According to PBE0-D3(BJ)//ωB97X-D3(BJ), the process WH₂Cl₄(g) + e⁻ → WH₂Cl₃(g) + Cl⁺(g) + 2e⁻ (remark: not checked against measurements; a structure keeps a stray imaginary mode) has a thermodynamic energy threshold E_thr at 0 K of 15.70 eV.
According to RPBE on rescaled rev-vdW-DF2 geometries, the H adatom on the Sc-terminated ScSi(010) surface (axes c < a < b, 1.7 H atoms/nm², most stable site) (remark: the same calculation in rev-vdW-DF2 missed its lab check on pure metals) has a H binding energy on the surface relative to half a gas-phase H₂ molecule (negative if exothermic) of -0.23 eV.